DFT results

A neutral vacancy on the sulfur sublattice (next to 3 Mo) in MoNbS2Se2 (space group P3m1) (cell size N_atoms = 24) was studied in PBE+D3(BJ), where its density of states within about 0.4 eV of the Fermi energy equals 0.473 states/eV per atom.
Within WC, Br4F2Mg3 (space group I4/mmm) (remark: doubtful: it includes the strain energy of another functional's geometry) is found to have a ΔHf of -2.12 eV atom⁻¹.
Within r2SCAN, a neutral N-on-C antisite in TaNbCN (space group P3m1) (36-atom cell) is found to have an average outward breathing displacement of the defect's nearest neighbours of 0.004 Å and a maximum host-atom displacement of 0.016 Å.
Mg4SSe2Te (space group P2/m) was studied in PET-OMAD-S (machine-learned potential), where its cell volume per atom equals 20.9 Å3/atom.
A neutral Ti vacancy in Ti2SiGe (space group P2/m) (24-atom cell, from the pure elements) was studied in MACE-MPA-0 (machine-learned potential), where its E_form equals 1.42 eV.
Within PBEsol, a nitrogen-for-oxygen substitution in CeOPRu (space group P4/nmm) (doped with 12.5% nitrogen) is found to have a length of lattice vector a of 3.973 Å, a lattice parameter c of 7.861 Å, a mean dopant–neighbour distance over the 4 closest atoms of 2.276 Å and a volume change per atom of 0.112 %.
a (11-20)-oriented C2FSc3 surface (space group P-3m1) (slab thickness = 5.0 Å) was studied in PBEsol, where its computed Eg equals 0.24 eV.
Within MACE-MPA-0 (machine-learned potential), AlCdGa3O8Zn (space group Cm) is found to have a ΔHf of -1.94 eV atom⁻¹.
A neutral vacancy on the lithium sublattice (next to 4 Au and 4 Li) in AuGeLi2 (space group F-43m) (32-atom simulation cell, with respect to the elemental phases) was studied in PBE+D3(BJ) (remark: doubtful: it includes the strain energy of another functional's geometry), where its E_form equals 1.51 eV.
a (11-20)-oriented ordered Hg0.5Zn0.5S surface (space group R3m) (slab thickness = 7.9 Å) was studied in LAK, where its ionization potential equals 6.22 eV.
A sheet of WMoSSe3 (space group Pmn21) (1 layer) was studied in r2SCAN+D3(BJ), where its conduction-band effective mass equals 0.43 mₑ.
Within PBEsol, a (1 1 0)-oriented SSeSn surface (space group I41md) (slab thickness = 7.9 Å) is found to have a mean nearest-neighbour distance of 2.560 Å, a vertical distance between the film's topmost and bottommost nuclei of 6.005 Å and a shortest nearest-neighbor distance of 2.477 Å.
NaIn3 (space group Fm-3m) was studied in LDA (remark: doubtful: the cell and its end members may not have kept one structure), where its enthalpy of mixing ΔH_mix with respect to pure Im-3m sodium and Im-3m indium equals -114.3 meV per atom.
Within r2SCAN, As4MoTa (space group P1) is found to have a density of states within about 0.4 eV of the Fermi energy of 0.401 states/eV per atom.
Within PBE, a (11-20)-oriented Al4As4GaSb surface (space group R3m) (slab thickness = 8.2 Å) (remark: doubtful: it includes the strain energy of another functional's geometry) is found to have a γ_surf of 0.59 J/m².
Within MACE-MPA-0+D3(BJ) (machine-learned potential), a sheet of Ag4BrClI2 (space group I4mm) (1 layer) is found to have a ΔHf of -0.36 eV atom⁻¹.
Neutral interstitial arsenic in ordered AlP0.5As0.5 (space group P3m1) (36-atom simulation cell, with respect to the elemental phases) was studied in PBEsol, where its E_form equals 2.87 eV.
Within rev-vdW-DF2, a phosphorus-for-selenium substitution (site 7 of 7) in ordered WSe1.75Te0.25 (space group P3m1) (substituted fraction x = 1/21) (remark: doubtful) is found to have a net spin magnetisation per cell of 0.223 μ_B and a maximum local spin moment of 0.035 μ_B.
HgPbSe2 (space group R3m) was studied in rev-vdW-DF2, where its conduction-band effective mass equals 0.73 mₑ.
Within PET-OMat-S (machine-learned potential), a neutral lithium interstitial in β-trisilicon tetranitride (nitrogen-rich, 42 atoms/cell) is found to have an E_form of -0.31 eV.
CuFPSn (space group P4/mmm) was studied in PET-MAD-S 1.6 (machine-learned potential), where its bulk modulus equals 73 GPa.
A neutral Ge vacancy in GeSi3 (space group Pmn21) (under +1.5% of biaxial strain in the (001) plane, 32-atom cell) was studied in PBEsol (remark: doubtful: the moment doesn't fit the electron count, so bands are partly filled on this k-mesh), where its net spin magnetisation per cell equals 0.516 μ_B and its maximum local spin moment equals 0.053 μ_B.
Within PBE, ordered ZnS0.5Se0.5 (space group P-4m2) is found to have a length of lattice vector a of 3.950 Å and a lattice parameter c of 5.587 Å.
Within PET-OMat-S (machine-learned potential), a neutral Zn vacancy in MgZnF4 (space group Cmmm) (under -2% of biaxial strain in the (001) plane ({001} on the underlying tetragonal axes), 24-atom cell, from the pure elements) is found to have an E_form of 8.45 eV.
Within PBE+D3, a (1 1 0)-oriented rock-salt barium monotelluride surface (slab thickness = 7.5 Å) is found to have a computed Eg of 0.64 eV.
Within PBEsol, the (11-20) surface of NbCrAlC (space group P-6m2) (7.4 Å film) (remark: doubtful) is found to have a magnetization M of 0.23 μB/atom.
a (11-20)-oriented ordered In0.6Ga0.4As surface (space group Cm) (slab thickness = 8.4 Å) was studied in r2SCAN, where its γ_surf equals 0.56 J/m².
A silver-for-magnesium substitution (site 2 of 2) in GeMg4O8Si (space group P3m1) (doped with 25% silver) was studied in PBE+D3, where its net spin magnetisation per cell equals 1 μ_B and its maximum local spin moment equals 0.425 μ_B.
Within PET-OMat-S (machine-learned potential), a (11-20)-oriented ordered ZnS0.5Te0.5 surface (space group P3m1) (slab thickness = 6.1 Å) is found to have a γ_surf of 0.18 J/m².
A silicon-for-boron substitution (site 2 of 3) in Al2B3N5 (space group Cm) (doped with 16.7% silicon) was studied in AM05, where its computed widest DOS gap near the Fermi level EF equals 2.279 eV and its computed HOMO-LUMO gap equals 0.000 eV.
Within PBE, a lutetium-for-lanthanum substitution (4-fold site) in La3Si2 (space group P4/mbm) (substituted fraction x = 1/18) is found to have a length of lattice vector a of 7.874 Å, a lattice parameter c of 4.472 Å, a mean dopant–neighbour distance over the 4 closest atoms of 3.134 Å and a volume change per atom of -1.002 %.
Within rev-vdW-DF2, neutral niobium on the tungsten site (site 1 of 2) in MoNbS8W2 (space group P3m1) (36-atom simulation cell, with respect to the elemental phases) (remark: doubtful: it includes the strain energy of another functional's geometry) is found to have an E_form of -0.56 eV.